Calculated properties

Formula	Symmetry	System	Theory	Remark	Calculated VBM–CBM gap [eV]	lab value
A15 V3Pd	-	-	r²SCAN+D3(BJ)	-	0.0	band gap = 0 eV (A15, a metal, no gap)
trigonal Cl6 Cs1 Mn1 Sc1	P312, no. 149	-	PBEsol+DMFT	-	3.3	-
tetragonal ordered Sr0.5Ca0.5MoO4	I-4, no. 82	-	LDA	-	3.5	-
Ba4Au2SbP	P2/m	on the lattice of Ba4Au2AsP	HSE06	-	0.3	-
monoclinic S4 Te1 Zr1	P2/m, no. 10	-	HSE06+D3(BJ)	-	1.5	-
trigonal As4 Au2 Sr3 Zn2	P-3m1, no. 164	-	TM	-	0.0	-
trigonal Nb3 S8 Ti1	P-3m1, no. 164	-	GFN1-xTB (tight binding)	doubtful: it relaxed to a cell whose proportions differ from the given one's by over 8%	0.0	-
orthorhombic Mg1 S6 Zn5	C222, no. 21	-2% uniaxial strain parallel to [001]	HSE06	-	3.5	-
In4Ga2P5As	P3m1	+4.5% uniaxial strain along [1-100]	HSE06	-	0.6	-
wurtz-stannite Cu2CdSiS4	-	pressure: 5 GPa	HSE06	-	2.6	Cu2CdSiS4 (wurtz-stannite, Pmn21) at ambient pressure: band gap = 2.45 eV (300 K, indirect)
In2Al3PAs4	Imm2	+3% biaxial strain in the (001) plane	HSE06	-	1.8	-
triclinic C5H5N3O	P-1, no. 2	pressure: 8 GPa	revPBE0	-	3.9	-
orthorhombic C2H2N2S	Pnma, no. 62	pressure: 2 GPa	LDA	-	2.0	-
RbMg3CdP3	Pmm2	-	mBEEF	-	1.8	-
hexagonal Cl2 F1 La1	P63/mmc, no. 194	(0001) biaxial strain, ε = -1.6%	HLE17	doubtful	2.4	-
cubic Ga1 Ni1 Pt1 Rh1	F-43m, no. 216	(110) biaxial strain, ε = +1.5%	HSE06	-	0.0	-
Sr3Bi2Se4Te2	R-3m	-	DD-RSH-CAM+SOC	-	0.5	-
monoclinic Cd1 Na2 S3 Se1 Si1	P2, no. 3	-	HSE06	-	3.3	-
monoclinic Ge2 S3 Sn1	P21/m, no. 11	-	rev-vdW-DF2	-	0.2	-
tetragonal Ba1 Ca2 F1 In1 O4	I4/mcm, no. 140	cell parameters taken from BaCa2GaO4F	PBEsol	-	3.4	-
monoclinic S2 Se2 Sn7 Te3	C2/m, no. 12	+1.5% uniaxial strain parallel to [100]	HSE06	-	0.0	-
rhombohedral Al4 Co1 Pt1 Rh2	R-3m, no. 166	(0001) biaxial strain, ε = +1%	HISS	-	0.0	-
orthorhombic Ag1 Fe2 Sb1 Te4	Ama2, no. 40	-	LDA	not the ground state	0.0	-
cubic Ag1 Pt1	Pm-3m, no. 221	-	SCAN	-	0.0	-